a collision-limit estimate on ωB97M-V//PBE0-D3(BJ) with Lindemann falloff run on the gas-phase reaction Si(CH3)3(OH) → Si(CH3)2(OH) + CH3 (remark: not checked against measurements) finished: log10 of an upper bound on the rate constant in s⁻¹ (300 °C, in 100 Pa of N2) = -17.6
r2SCAN-D4/SMD//B3LYP-D4 run on Si–Si bond scission by OH⁻ in water for the silicon model cluster SiH₂(OH)–SiH(SiH₃)₂, 3 further explicit waters, etchant at 1 mol/L, direct path with no adduct (remark: this method missed its lab check; the change with temperature is unreliable) finished: log10 of the Eyring rate per bond in s⁻¹ (80 °C, 1 mol/L of etchant) = 2.7
RPBE run on cubic RhAl (Pm3̄m), cobalt substituting for aluminum (Co_Al) finished: local magnetic moment of the Co defect atom along the cell's = 1.85 μB
r2SCAN meta-GGA run on cubic Y₂O₃, fluorine substituting for oxygen (F_O) (remark: this charge state isn't settled) finished: distance from the F atom to its nearest neighbour, Y (charge 0) = 2.36 Å, displacement of the F atom from the lattice site (charge 0) = 0.05 Å
rev-vdW-DF2 run on conversion of surface-bound cyclo[CCHCH(O)CHCH] to cyclo[CCCH(O)CHCH] by O adatoms, with OH* as co-product, on Ru(101̄1) (remark: this method missed its lab check; the barrier may be too low, as DFT didn't follow the whole path) finished: activation barrier from the separately adsorbed reactants = 1.70 eV
HSE06 hybrid DFT run on monoclinic HfO₂, hydrogen-fluorine pair (Hᵢ–F_O), charge -1, spin 1/2, on the O site with 3 Hf at a mean 2.08 Å, about C1 symmetry, nucleus: F with 1 H at 2.14 Å and 3 Hf at 2.18 to 2.27 Å, part of the defect, 2.19 Å from the atom with the most spin (remark: this charge is never the stable one; in a test radical the isotropic part was over 25% off the all-electron value) finished: principal ¹⁹F hyperfine value (smallest in size) = 7.59 MHz, principal ¹⁹F hyperfine value (middle in size) = 8.93 MHz, principal ¹⁹F hyperfine value (largest in size) = 23.0 MHz, core-polarization part of the isotropic ¹⁹F hyperfine coupling = -1.88 MHz
ωB97M-V//ωB97X-D3(BJ) run on gaseous MoCl3(NMe2), name: trichloro(dimethylamido)molybdenum (remark: not checked against measurements) finished: vertical ionization energy = 7.96 eV, adiabatic ionization energy = 7.64 eV, vertical electron affinity = 1.46 eV, adiabatic electron affinity = 2.27 eV, anion vertical detachment energy = 3.18 eV
r2SCAN-D4//ωB97X-D3(BJ) run on the gas-phase dissociative ionization e⁻ + HfCp2(OH) → HfCp(OH)⁺ + Cp + 2 e⁻ (remark: not checked against measurements) finished: thermochemical threshold energy at 0 K = 10.31 eV
r2SCAN meta-GGA run on amorphous In-Zn oxide (In:Zn = 1:1), O atom (bonded to 1 In and 2 Zn; to 1 In and 3 Zn without the defect; 2.77 Å from the defect) at an O vacancy (charge +2; the missing O was bonded to 3 In and 1 Zn; nearest metals Zn at 2.1 Å, In at 2.4 Å, In at 2.6 Å, In at 2.7 Å and Zn at 2.8 Å) (remark: such values missed their lab check; a learned potential made the glass) finished: quadrupole coupling C_Q of ¹⁷O = 3.31 MHz, field-gradient asymmetry η = 0.40
r2SCAN ΔSCF run on amorphous In-Ga-Zn oxide (In:Ga:Zn = 1:4:1), Zn atom (neighbours O at 1.97, 2.00, 2.01 and 2.02 Å; nearest metal Zn at 3.04 Å), defect-free, quenched sample 2 (remark: not checked against measurements; a learned potential made the glass) finished: core-level Zn 2p binding-energy shift (relative to its element's mean in the defect-free film) = 0.01 eV
transition-state theory on r2SCAN+rVV10 run on borosilicate glass with a 4:15 molar ratio of boron to silicon (model composition Si₃₀B₈O₇₂), reaction Si-O + HF → Si-F + H-O of one molecule with one Si-O bond, at one 1.63 Å bond picked for a low product, with the attacked Si bonded to 4 O, and the leaving O to 1 B and 1 Si at an angle of 137° to the bond (remark: not checked against measurements; the glass is a bond-switching model; no tunnelling or back reaction) finished: log10 of the prefactor in s⁻¹ (including the zero-point term, 25 °C) = 13.7, log10 of the rate constant in s⁻¹ (once the molecule is beside the bond, 400 °C) = 6.5, log10 of the rate per bond in s⁻¹ (in equilibrium with the gas at 1 bar, 400 °C) = 1.5, log10 of the prefactor in s⁻¹ (including the zero-point term, 400 °C) = 12.9, log10 of the rate constant in s⁻¹ (once the molecule is beside the bond, 900 °C) = 9.0, log10 of the rate per bond in s⁻¹ (in equilibrium with the gas at 1 bar, 900 °C) = 3.3
transition-state theory on ωB97M-V//r2SCAN+rVV10 run on hydroxylated monoclinic ZrO₂(1̄11) with 4.5 bridging OH nm⁻², reaction O-H* + MoCl5 → O-MoCl4* + HCl at a full inhibitor layer of bis(dimethylamino)dimethylsilane (bound by SiMe2(NMe2)2 + H* → SiC4H12N* + C2H7N; 2.3 per nm²), less one molecule per cell,, 1.33 nm² cell, gas at 10 Pa (remark: not checked against measurements; with estimated vibrations) finished: Arrhenius activation energy of the reaction from the adsorbed state (400 °C) = 1.96 eV, log10 of the rate constant of the reaction from the adsorbed state in s⁻¹ (400 °C) = -1.1, log10 of the reverse rate constant in s⁻¹ (400 °C) = 1.2, log10 of the reaction probability per collision (400 °C) = 0.0
r2SCAN+rVV10 run on single-layer WSe₂ capped with one WSSe layer (S-W-Se, Se outermost) in AbA-CbC stacking order, sites lettered from the bottom, anions in capitals, strained to a common lattice (remark: not checked against measurements) finished: valence band maximum relative to the vacuum above (at K) = -4.665 eV, share of the valence band maximum on layer 1 from the bottom = 100 %, share of the valence band maximum on layer 2 from the bottom = 0.00 %, conduction band minimum relative to the vacuum above (at K) = -3.648 eV, share of the conduction band minimum on layer 1 from the bottom = 0.00 %, share of the conduction band minimum on layer 2 from the bottom = 100 %
B2GP-PLYP-D3(BJ)//ωB97X-D3(BJ) run on gas-phase dissociation Si(NEtMe)(OMe)3 → Si(OMe)3 + NEtMe (remark: not checked against measurements) finished: bond dissociation energy at 0 K = 4.34 eV
a collision-limit estimate on CCSD(T)//PBE0-D3(BJ) run on gas-phase reaction ZnHCl → ZnCl + H (remark: not checked against measurements) finished: log10 of an upper bound on the high-pressure rate constant in s⁻¹ (200 °C) = -21.2, log10 of an upper bound on the high-pressure rate constant in s⁻¹ (300 °C) = -14.6, log10 of an upper bound on the high-pressure rate constant in s⁻¹ (400 °C) = -10.0
PBEsol + Landauer transport run on interstitial C at the (011) twin boundary in MnP-type NiSi, 3.01 solute atoms per nm² (remark: the same calculation in r2SCAN missed its lab check on pure metals' clean boundaries; may not be converged) finished: specific resistance added to the clean boundary's = 0.020 fΩ m², specific resistance = 1.80 fΩ m², mean electron reflection probability = 50.7 %, Landauer conductance per area = 0.2812 ×10¹⁵ S/m²